{"compound": "SiH2SiH2 on Si-terminated C54-TiSi2(111)", "method": "RPBE//rev-vdW-DF2", "remark": "the same calculation in rev-vdW-DF2 missed its lab check", "E_form using SiH4 gas and H2 gas as references [eV]": 0.20}
{"compound": "cyclo[CH2CH2CHCHCH] adsorbed on Mo/N-terminated β-Mo2N(001)", "method": "r2SCAN+rVV10//rev-vdW-DF2", "remark": "the same calculation in rev-vdW-DF2 missed its lab check", "E_form using CH4 gas and H2 gas as references [eV]": 3.60}
{"compound": "H interstitial in low-density amorphous InGaZnO4 (5.53 g/cm³)", "system": "mean over 4 sites with 2 In around the hydroxyl's O, Fermi level at the conduction band minimum, against ½H2", "method": "hybrid DFT (HSE06)", "remark": "a learned potential made the glass; not checked against measurements", "defect formation energy, q = +1 [eV]": -0.58}
{"compound": "MoN(CO)(ads) on Mo(110)", "method": "rev-vdW-DF2", "remark": "this method missed its lab check", "formation energy referenced to solid Mo and gas-phase CH4, H2O, NH3 and H2 [eV]": 0.31}
{"compound": "CH2CCH(ads) on Ru(0001)", "method": "optB88-vdW//rev-vdW-DF2", "remark": "the same calculation in rev-vdW-DF2 missed its lab check", "E_form using CH4 gas and H2 gas as references [eV]": 2.40}
{"compound": "CH3O(ads) on CoSi2(111) with Si termination", "method": "RPBE//rev-vdW-DF2", "remark": "the same calculation in rev-vdW-DF2 missed its lab check", "ΔE_form with CH4, H2O and H2 gases as the energy reference [eV]": 0.92}
{"compound": "BH2 adsorbed on Ir(111) precovered with 21.3 B per nm²", "system": "1.03 nm² cell", "method": "rev-vdW-DF2", "remark": "this method missed its lab check on clean surfaces; the search may have missed a lower arrangement of the layer", "E_form using BH3 gas and H2 gas as references [eV]": -2.17, "E_ads − E_ads(clean surface), positive if weaker [eV]": 0.11}
{"compound": "SiCl2N(C(CH3)(NCH(CH3)2))(CH(CH3)2) adsorbed on Ni-terminated δ-Ni2Si(100) (axes b < a < c)", "method": "rev-vdW-DF2", "remark": "this method missed its lab check", "formation energy referenced to gas-phase CH4, NH3, SiH4, HCl and H2 [eV]": 2.23}
{"compound": "F_O in amorphous In-Ga-Zn-O (In:Ga:Zn = 2:1:3)", "system": "where the host O had bonds of 1.89 Å to Zn and 2.05 and 2.12 Å to In, Fermi level at the bottom of the conduction band, with respect to 1/2 F2 and 1/2 O2", "method": "HISS", "remark": "a learned potential made the glass; not checked against measurements; one site in one model", "defect formation energy, q = +1 [eV]": -1.34}
{"compound": "adsorbed CH2NCH2 on N/Ti-terminated TiN(100)", "method": "rev-vdW-DF2", "remark": "this method missed its lab check", "ΔE_form with CH4, NH3 and H2 gases as the energy reference [eV]": 2.65}
{"compound": "SiH2 adsorbed on Pt(111)", "method": "RPBE//rev-vdW-DF2", "remark": "the same calculation in rev-vdW-DF2 missed its lab check", "E_form using SiH4 gas and H2 gas as references [eV]": -1.35}
{"compound": "ScBr adsorbed on Al/Sc-terminated Al3Sc(111) precovered with 13.8 Al per nm²", "system": "1.16 nm² cell", "method": "RPBE//rev-vdW-DF2", "remark": "the same calculation in rev-vdW-DF2 missed its lab check on clean surfaces", "formation energy E_f with respect to solid scandium and gaseous HBr and H2 [eV]": -1.84, "E_ads − E_ads(clean surface), positive if weaker [eV]": 0.18}